Calculated properties

TaRuSn16Zr6O48 (space group P-31m) by DFT (r2SCAN) => volume 12.2 Å³ per atom
Zr6Au3C4 (space group R-3m) by DFT (r2SCAN) => volume 16.0 Å³ per atom
Sc14Rb4Se14S7 (space group C2/m) by DFT (r2SCAN) => volume 25.5 Å³ per atom
Ba12H5F19 (space group P-42m) by hybrid DFT (HSE06) => volume 20.1 Å³ per atom
TaTi3N4 (space group Pm-3m) by DFT (r2SCAN) => volume 9.8 Å³ per atom
Mo2ZnO4 (space group C2/c) by r2SCAN+U => volume 12.2 Å³ per atom
AgTi2C (space group Cmcm) by DFT (r2SCAN) => volume 13.9 Å³ per atom
PdPr4O7 (space group C2/m) by r2SCAN+rVV10 => volume 14.9 Å³ per atom